| Crystal | Symmetry | System | Functional | Result |
|---|---|---|---|---|
| cubic Ni3ZnC | No. 221 | biaxially strained by +1.6% in the (001) plane, cell otherwise fixed | hybrid DFT (HSE06) | lowest optical phonon at the zone centre (negative if imaginary) 141.8 cm⁻¹ |
| orthorhombic Ba2WO5 | No. 62 | uniaxial [001] strain of +1% | DFT (r2SCAN) | lowest optical phonon at the zone centre (negative if imaginary) 42.63 cm⁻¹; mean electronic relative permittivity 4.214; long-wavelength refractive index (mean over directions) 2.053 |
| Pd3ZnO6 | Cmmm | - | PET-OMat-S (machine-learned potential) | lowest optical phonon at the zone centre (negative if imaginary) 93.81 cm⁻¹; mean lattice thermal conductivity at 300 K 15.07 W/(m K); mean lattice thermal conductivity at 300 K with a single isotope of each element 15.55 W/(m K) |
| orthorhombic LuScTe2BrCl | No. 25 | - | HSE06+D3 | lowest optical phonon at the zone centre (negative if imaginary) 46.80 cm⁻¹ |
| BaMgAg2Si | I-4m2 | - | PET-MAD-S 1.6 (machine-learned potential) | lowest optical phonon at the zone centre (negative if imaginary) 64.96 cm⁻¹ |
| tetragonal LiMg2AlO4 | No. 121 | - | DFT (PBEsol) | lowest optical phonon at the zone centre (negative if imaginary) 262.7 cm⁻¹; mean electronic relative permittivity 2.956; long-wavelength refractive index (mean over directions) 1.719; birefringence (extraordinary less ordinary index) 0.017 |
| tetragonal La2Zn2PSbO2 | No. 99 | - | GAM | lowest optical phonon at the zone centre (negative if imaginary) 37.56 cm⁻¹ |
| tetragonal Mn2B | No. 140 | P = 8 GPa | PET-OMat-S (machine-learned potential) | lowest optical phonon at the zone centre (negative if imaginary) 234.8 cm⁻¹ |
| trigonal LaCuS2 | No. 156 | shear strain of +2.25% between the [0001] and [1-100] directions | MACE-MPA-0 (machine-learned potential) | lowest optical phonon at the zone centre (negative if imaginary) 54.29 cm⁻¹ |
| orthorhombic Pb3ZnS4 | No. 38 | - | DFT (r2SCAN) | lowest optical phonon at the zone centre (negative if imaginary) -95.19 cm⁻¹ |
| CaPd2Sn | R-3m | +1.5% uniaxial strain along [1-100] | DFT (r2SCAN) | lowest optical phonon at the zone centre (negative if imaginary) 74.24 cm⁻¹ |
| monoclinic Zn6S5O | No. 6 | - | DFT (PBEsol) | lowest optical phonon at the zone centre (negative if imaginary) 60.21 cm⁻¹ |